Calculated properties

HgTe (F-43m), dilute Cu solute; r2SCAN+rVV10 (remark: it replaces Hg; with a chemical potential of -0.32 eV for the replaced atom); heat of solution from its element 0.06 eV
Sc2RuAl3 (P63/mmc), dilute Si solute; r2SCAN (remark: it replaces Al; with a chemical potential of -0.85 eV for the replaced atom); heat of solution from its element -1.21 eV
B27 TiSi, Ir at infinite dilution; r2SCAN (remark: it replaces Si; with a chemical potential of -0.59 eV for the replaced atom); heat of solution from its element 0.11 eV
Cu3Ti-type SnCu₃, La at infinite dilution; r2SCAN (remark: it replaces Sn; with a chemical potential of 0.0 eV for the replaced atom); heat of solution from its element 0.40 eV
TiSb2 (I4/mcm), dilute Sr solute; r2SCAN (remark: it replaces Ti; with a chemical potential of -1.25 eV for the replaced atom); heat of solution from its element 0.16 eV
MnPt (P4/mmm), dilute Ca solute; r2SCAN (remark: it replaces Mn; with a chemical potential of -1.23 eV for the replaced atom); heat of solution from its element -0.32 eV
SrRuO3 (R-3c), dilute Te solute; r2SCAN (remark: it replaces Ru; with a chemical potential of -1.2 eV for the replaced atom); heat of solution from its element -0.05 eV
fcc Rh, Al at infinite dilution; r2SCAN (remark: it replaces Rh); heat of solution from its element -2.01 eV; heat of solution at saturation 0.32 eV; change of volume -0.3 Å³ per solute atom; strongest binding with a neighbouring vacancy -0.11 eV
Eu3InO (Pm-3m), dilute Si solute; r2SCAN+rVV10 (remark: it replaces In; with a chemical potential of -1.59 eV for the replaced atom); heat of solution from its element -1.66 eV
Sc₅Ge₃ (P6₃/mcm), Sb at infinite dilution; r2SCAN (remark: it replaces Ge; with a chemical potential of -2.45 eV for the replaced atom); heat of solution from its element -2.50 eV
Nb₅Ba₂O₉ (P4/mmm), Sb at infinite dilution; r2SCAN (remark: it replaces Nb; with a chemical potential of -0.64 eV for the replaced atom); heat of solution from its element 3.45 eV
Ni₂SrP₂ (I4/mmm), Al at infinite dilution; r2SCAN (remark: it replaces Ni; with a chemical potential of -0.71 eV for the replaced atom); heat of solution from its element -0.46 eV
TiGeSi (C2/c), dilute carbon-on-silicon substitution (C(Si)); r2SCAN (remark: with a chemical potential of -0.27 eV for the replaced atom); heat of solution from its element 3.14 eV
1T-VS₂, Al at infinite dilution; r2SCAN+rVV10 (remark: it replaces V; with a chemical potential of -3.08 eV for the replaced atom); heat of solution from its element -2.35 eV
AlTa₄C₃ MAX phase, Ag at infinite dilution; r2SCAN (remark: it replaces Al; with a chemical potential of -0.16 eV for the replaced atom); heat of solution from its element 0.37 eV
orthorhombic Co₂Si, dilute boron-on-silicon substitution (B(Si)); r2SCAN (remark: with a chemical potential of -0.96 eV for the replaced atom); heat of solution from its element 0.47 eV
C54 TiSi2 (Fddd), dilute Sr solute; r2SCAN (remark: it replaces Ti; with a chemical potential of -1.59 eV for the replaced atom); heat of solution from its element 4.21 eV
FeSi-type CrSi, Ca at infinite dilution; r2SCAN (remark: it replaces Cr; with a chemical potential of -0.15 eV for the replaced atom); heat of solution from its element 2.23 eV
cubic Al₃Ti, Mn at infinite dilution; r2SCAN (remark: it replaces Al; with a chemical potential of -0.22 eV for the replaced atom); heat of solution from its element -0.79 eV
Ga₃Co (P4₂/mnm), Se at infinite dilution; r2SCAN (remark: it replaces Co; with a chemical potential of -0.75 eV for the replaced atom); heat of solution from its element 0.93 eV
Y₈Si₁₁ (Imm2), Au at infinite dilution; r2SCAN (remark: it replaces Si; with a chemical potential of -0.2 eV for the replaced atom); heat of solution from its element -0.96 eV
fct PtCo, Bi at infinite dilution; r2SCAN (remark: it replaces Co; with a chemical potential of -0.1 eV for the replaced atom); heat of solution from its element 1.28 eV
SrPtGe (P213), dilute Ru solute; r2SCAN (remark: it replaces Pt; with a chemical potential of -1.55 eV for the replaced atom); heat of solution from its element 0.57 eV
AlCu₃ (Pmmn), Si at infinite dilution; r2SCAN (remark: it replaces Al; with a chemical potential of -0.69 eV for the replaced atom); heat of solution from its element -0.11 eV